Calculated properties

| formula | symmetry | system | theory | result |
|---|---|---|---|---|
| rhombohedral Li₂SnMoO₆ | R3̄ | - | PBEsol+U | G_Hill 79.57 GPa; isotropic Young's modulus in the Voigt–Reuss–Hill (VRH) scheme 199.6 GPa; elastic constant C11 245.5 GPa; elastic constant C12 62.18 GPa; elastic constant C13 97.84 GPa |
| cubic Hf₃CrN₄ | Pm3̄m | using the Hf₃TiN₄ cell parameters | SevenNet-l3i5 (machine-learned potential) | G_Hill 93.95 GPa; isotropic Young's modulus in the Voigt–Reuss–Hill (VRH) scheme 248.4 GPa; elastic constant C11 421.2 GPa; elastic constant C12 138.0 GPa; elastic constant C44 70.97 GPa; VRH Poisson's ratio 0.322 |
| tetragonal Cs₂LiAlI₆ | P4/mmm | - | PET-OMAD-S (machine-learned potential) | G_Hill 3.73 GPa; isotropic Young's modulus in the Voigt–Reuss–Hill (VRH) scheme 10.28 GPa; elastic constant C11 32.56 GPa; elastic constant C12 9.66 GPa; elastic constant C13 6.99 GPa; elastic constant C33 19.35 GPa |
| Co3NiCu4 | C2 | - | EAM (force field) | G_Hill 64.78 GPa; isotropic Young's modulus in the Voigt–Reuss–Hill (VRH) scheme 168.6 GPa; VRH Poisson's ratio 0.301; longitudinal sound speed in the polycrystalline material 5.058 km s⁻¹; shear sound speed (polycrystalline) 2.697 km s⁻¹; Debye characteristic temperature from elastic data 398.4 K |